Calculated properties

outward diffusion of N at the Al/Ir-terminated IrAl(110) surface, the most weakly bound atom of an adsorbed layer of 5.9 N atoms/nm² (3 per cell), with the others left on the surface, from its most stable site up to 2.15 Å deep to that on the surface by r2SCAN+rVV10 on rescaled rev-vdW-DF2 geometries (remark: not checked against measurements; the layer reconstructs the surface, and other reconstructions may be lower; a lower route may have been missed; the saddle leads to a state with another adatom moved) => E_a (overall, without ZPE) 0.89 eV
hydroxylated monoclinic ZrO2(001), with 7.5 bridging OH per nm², after replacing 7.5 OH per nm² by Cl, 1.07 nm² cell by rev-vdW-DF2//r2SCAN+rVV10 => change in the vacuum level from the unmodified surface, with potentials aligned deep in the slab 0.96 eV
molybdenum in Im3̄m, ordered substitutional alloy with La occupying 1/16 of the Mo sites, Mo₁₅La cell in Pm-3m, no net charge by DFT-r2SCAN => average lattice parameter a referred to the host unit cell 3.186 Å
B substituting for Si at the (103)[010] symmetric tilt grain boundary in C11b WSi2, one solute atom per 1.00 nm² by DFT-PBEsol (remark: not checked against measurements) => segregation energy at the most stable site, relative to a substitutional site in bulk WSi₂ (negative = favorable segregation) -0.21 eV